First-principles data

We ran DFT-PBEsol on Mn2Fe3Pt5 (P4/mmm, #123) (in the Mn2Fe3Ni5 lattice) (remark: doubtful) and found that its average nearest-neighbor distance ⟨d_NN⟩ is 2.448 angstrom and its mean distance d_avg of the 12 nearest atoms from the Pt site is 2.470 angstrom.
When ZnInGaSe3Te (P1, #1) (ε = +2.4% along [100], all other strain components zero) is calculated with DFT-HSE06, the average nearest-neighbor distance ⟨d_NN⟩ is 2.496 angstrom, the shortest center-to-vertex distance in the Se coordination polyhedron is 2.431 angstrom and the largest Se–ligand distance in the first coordination shell is 2.625 angstrom.
We ran DFT-r2SCAN on Ir4B (R-3m, #166) (in the Pt4B lattice) and found that its average nearest-neighbor distance ⟨d_NN⟩ is 2.242 angstrom and its d_avg (Ir site to first-shell neighbours) is 2.591 angstrom.
We ran DFT-r2SCAN on Hg5S2Se2Te (C2/m, #12) (in the Pb5S2Se2Te lattice) (remark: doubtful: a control may not isolate what it is meant to, or may not be quite as described) and found that its average nearest-neighbor distance ⟨d_NN⟩ is 2.629 angstrom.
When RuZn7 (Fm-3m, #225) (ε = +2% along [001], all other strain components zero) is calculated with DFT-r2SCAN, the average nearest-neighbor distance ⟨d_NN⟩ is 2.690 angstrom, the shortest center-to-vertex distance in the Ru coordination polyhedron is 2.690 angstrom and the largest Ru–ligand distance in the first coordination shell is 2.717 angstrom.
We ran DFT-r2SCAN on La2Ru2GaSi (P4mm, #99) (in the La2Ru2SnSi lattice) and found that its average nearest-neighbor distance ⟨d_NN⟩ is 2.675 angstrom and its mean distance d_avg of the 4 nearest atoms from the Ga site is 2.569 angstrom.
When Mn3Si (Pm-3m) (on the lattice of Mn3Ge) is calculated with DFT-r2SCAN, the average nearest-neighbor distance ⟨d_NN⟩ is 2.676 angstrom and the mean distance d_avg of the 12 nearest atoms from the Si site is 2.676 angstrom.
We ran DFT-r2SCAN on K2Sc2O2TeS (Pmm2, #25) (in the K2Ga2O2TeS lattice) and found that its average nearest-neighbor distance ⟨d_NN⟩ is 2.278 angstrom and its mean distance d_avg of the 2 nearest atoms from the Sc site is 1.976 angstrom.